In3GaTe4, sheet; PBE+D3(BJ); valence band maximum below the vacuum level: 5.40 eV
hafnium disulfide (HfS2), nanosheet, on the lattice of PtS2; PBE; valence band maximum below the vacuum level: 6.25 eV
BiSb3Te6, nanosheet; PBE; valence band maximum below the vacuum level: 4.48 eV
GST124 (GeSb2Te4), nanosheet, +1% uniaxial strain in its plane, at right angles to a shortest lattice vector; r2SCAN (remark: doubtful); valence band maximum below the vacuum level: 4.68 eV